{"compound": "Mn₂Fe₆N₉H", "space_group": "R3m, #160", "system": "(0001) surface plane, slab: large", "method": "r2SCAN meta-GGA", "ΔE_COOH* (r2SCAN) [eV]": -1.49}
{"compound": "Co₃GaSn₂", "space_group": "P6/mmm, #191", "system": "(0001) surface plane, slab: large", "method": "r2SCAN meta-GGA", "ΔE_COOH* (r2SCAN) [eV]": -1.06, "ΔE_HCOO* (r2SCAN) [eV]": -1.38, "r2SCAN adsorption energy difference (COOH minus HCOO) [eV]": 0.32}
{"compound": "Ag7Ga6Te13", "space_group": "C2", "system": "(001) surface", "method": "r2SCAN meta-GGA", "ΔE_COOH* (r2SCAN) [eV]": -0.03, "ΔE_HCOO* (r2SCAN) [eV]": -0.78, "r2SCAN adsorption energy difference (COOH minus HCOO) [eV]": 0.75}